DFT results

Task: estimate the PBEsol ΔSCF on r2SCAN geometries result for a defect pair of the lanthanum vacancy and aluminum on the lanthanum site (V_La–Al_La) in hexagonal lanthanum sesquioxide in No. 164 (charge -3, atom: Al with 4 O at 1.78 to 1.83 Å, part of the defect) (remark: such values missed their lab check, which had only other elements).
Answer: Al 2p BE shift referenced to the aluminum-on-lanthanum defect with charge 0 -0.44 eV

Q: What does r2SCAN ΔSCF on HSE06 geometries give for an Al atom (bonded to 4 O at 1.79 to 2.11 Å and 1 N at 1.84 Å; bonded to the added N; 3.6 Å into the amorphous Al2O3 from the interface) at an O vacancy with added N (charge -1; 5.4 Å into the amorphous Al2O3 from the interface) in a stack of amorphous Al2O3 on amorphous InGa3Zn2O8 (remark: atoms' shifts narrowly missed their lab check; one small model of the interface; includes a wider rearrangement of the stack; the frozen core made Al's shifts 12% off in test molecules)?
A: The Al 2p chemical shift from the average binding energy in the bulk-like region of the amorphous Al2O3 in the absence of the defect is -0.21 eV.

Task: estimate the r2SCAN ΔSCF on HSE06 geometries result for an Al atom (bonded to 3 O at 1.72 to 1.87 Å and 1 N at 1.82 Å; bonded to the added N; 2.0 Å into the amorphous Al2O3 from the interface) at an O vacancy with added N (charge -1; 1.8 Å into the amorphous Al2O3 from the interface) in a stack of a-Al2O3/a-InGaZnO4 stack (remark: atoms' shifts narrowly missed their lab check; one small model of the interface; the frozen core made Al's shifts 12% off in test molecules).
Answer: Al 2p chemical shift from the average binding energy in the bulk-like region of the amorphous Al2O3 in the absence of the defect -1.23 eV

Q: What does PBEsol ΔSCF on HSE06 geometries give for an Al atom (bonded to 5 O at 1.85 to 1.93 Å; 2.3 Å from the defect's centre; 0.7 Å into the amorphous Al2O3 from the interface) at an O vacancy (charge 0; 0.4 Å into the amorphous Al2O3 from the interface) in a stack of amorphous Al2O3 on amorphous In3GaZn2O8 (remark: atoms' shifts narrowly missed their lab check; one small model of the interface; the frozen core made Al's shifts 12% off in test molecules)?
A: The ΔBE (Al 2p, same atom, with defect minus without) is 0.08 eV, the ΔE_B^initial(Al 2p) vs. the same atom without the defect is 0.14 eV and the final-state contribution to the Al 2p core-level shift relative to the same atom without the defect is -0.06 eV.

Task: estimate the r2SCAN ΔSCF result for a defect pair of substitutional bismuth and substitutional aluminum (Bi_Ge–Al_Ge) in α-germanium (at the measured lattice, charge 0, atom: Al with 3 Ge at 2.42 Å and 1 Bi at 2.68 Å, part of the defect) (remark: such values missed their lab check, which had only other elements; one k-point can split like atoms by about 0.3 eV).
Answer: Al 2p BE shift referenced to the aluminum-on-germanium defect with charge -1 0.46 eV, initial-state Al 2p binding-energy shift with respect to the Al_Ge defect with charge -1 0.48 eV and core-hole screening contribution to the Al 2p binding-energy shift with respect to substitutional Al_Ge with charge -1 -0.02 eV

Q: What does LAK ΔSCF on r2SCAN geometries give for an Al atom (bonded to 4 O at 1.78 to 1.90 Å and 1 Mo at 3.14 Å; 2.2 Å from the defect's centre; 2.4 Å into the amorphous Al2O3 from the electrode's outer plane) at an O vacancy (1.2 Å outside the electrode's outer plane) in a stack of amorphous Al2O3 between Mo(110) electrodes with 6.2 more O per nm² (remark: atoms' shifts narrowly missed their lab check; one small model of the interface; the stack has a lower, rebuilt form; the frozen core made Al's shifts 12% off in test molecules)?
A: The ΔBE (Al 2p, same atom, with defect minus without) is -0.34 eV.

Task: estimate the r2SCAN ΔSCF on HSE06 geometries result for an Al atom (bonded to 4 O at 1.73 to 1.78 Å; 2.2 Å from the defect's centre; 2.9 Å into the amorphous Al2O3 from the interface) at an O vacancy (charge +2; 1.0 Å into the amorphous Al2O3 from the interface) in a stack of non-crystalline Al2O3 on the (-201) plane of beta-phase Ga2O3 (remark: atoms' shifts narrowly missed their lab check; one small model of the interface; the glass has partly ordered; the frozen core made Al's shifts 12% off in test molecules).
Answer: Al 2p chemical shift from the average binding energy in the bulk-like region of the amorphous Al2O3 in the absence of the defect 0.75 eV

Q: What does HSE06 ΔSCF give for an Al atom (bonded to 4 N at 1.87 to 1.91 Å; 2.3 Å from the defect's centre; 0.9 Å into the Al0.25Ga0.75N from the interface at the N face (000-1) of GaN) at interstitial H (charge +1; 2.3 Å into the Al0.25Ga0.75N from the interface at the N face (000-1) of GaN) in a stack of Al0.25Ga0.75N/GaN(0001) with the Al0.25Ga0.75N coherently strained to the substrate (remark: atoms' shifts narrowly missed their lab check; one small model of the interface; the alloy is an ordered stand-in; the frozen core made Al's shifts 12% off in test molecules)?
A: The ΔE_B(Al 2p) with respect to the mean E_B inside the Al0.25Ga0.75N without the defect is 0.36 eV.

Q: What does PBEsol ΔSCF on HSE06 geometries give for an Al atom (bonded to 3 O at 1.76 to 1.80 Å and 1 Al at 2.72 Å; 1.6 Å from the defect's centre; 3.1 Å into the amorphous Al2O3 from the interface) at an O vacancy (charge 0; 3.1 Å into the amorphous Al2O3 from the interface) in a stack of amorphous HfO2 on amorphous Al2O3 (remark: atoms' shifts narrowly missed their lab check; one small model of the interface; the frozen core made Al's shifts 12% off in test molecules)?
A: The Al 2p chemical shift from the average binding energy in the bulk-like region of the amorphous Al2O3 in the absence of the defect is -0.50 eV, the Al 2p initial-state shift with respect to the average binding energy in the interior of the amorphous Al2O3 without the defect is -0.01 eV and the screening contribution to the Al 2p binding-energy shift with respect to the average inside the a-Al2O3 without the defect is -0.49 eV.

Task: estimate the HSE06 ΔSCF result for an Al atom (bonded to 5 O at 1.77 to 2.07 Å; 3.6 Å from the defect's centre; 4.4 Å into the amorphous Al2O3 from the interface) at an O vacancy (charge 0; 3.5 Å into the amorphous Al2O3 from the interface) in a stack of Al2O3 on Ge(001) (remark: atoms' shifts narrowly missed their lab check; one small model of the interface; the frozen core made Al's shifts 12% off in test molecules).
Answer: Al 2p chemical shift from the average binding energy in the bulk-like region of the amorphous Al2O3 in the absence of the defect -0.51 eV

Q: What does PBEsol ΔSCF on r2SCAN geometries give for a defect pair of the aluminum vacancy and oxygen on the arsenic site (V_Al–O_As) in zinc blende aluminium arsenide (charge -2, atom: Al with 1 O at 1.91 Å and 3 As at 2.48 to 2.52 Å, 1.9 Å from the defect) (remark: such values missed their lab check, which had only other elements; one k-point can split like atoms by about 0.3 eV)?
A: The Al 2p core-level shift relative to the perfect crystal is 0.41 eV.

Q: What does PBEsol ΔSCF on HSE06 geometries give for an Al atom (bonded to 4 O at 1.77 to 1.88 Å; 2.0 Å from the defect's centre; 2.8 Å into the amorphous Al2O3 from the interface at the Ga face (0001) of Al0.25Ga0.75N) at an O vacancy (charge +1; spin moment 1 μB; 3.0 Å into the amorphous Al2O3 from the interface at the Ga face (0001) of Al0.25Ga0.75N) in a stack of Al2O3/Al0.25Ga0.75N(0001) interface (remark: atoms' shifts narrowly missed their lab check; one small model of the interface; the glass has partly ordered; the mean of any spin-split line; the frozen core made Al's shifts 12% off in test molecules)?
A: The ΔBE (Al 2p, same atom, with defect minus without) is 0.18 eV.